First-principles data

| Compound | Case | Method | Result |
|---|---|---|---|
| 4H-silicon carbide | pair made of a fluorine substitutional on carbon and a vanadium substitutional on silicon, 4H polytype, charge +2, spin 1, on the hexagonal site of C and the quasi-cubic site of Si, about C1 symmetry | r2SCAN on HSE06 geometries | total spin population on the C atoms -0.02 electrons; total spin population on the F atoms 0.05 electrons; total spin population on the Si atoms 0.11 electrons; total spin population on the V atoms 1.86 electrons |
| alpha-quartz silica | pair made of a carbon substitutional on silicon and interstitial potassium, charge 0, spin 1/2, about C1 symmetry | DD-PBE0 on HSE06 geometries | total spin population on the C atoms 0.69 electrons; total spin population on the K atoms 0.00 electrons; total spin population on the O atoms 0.29 electrons; total spin population on the Si atoms 0.02 electrons |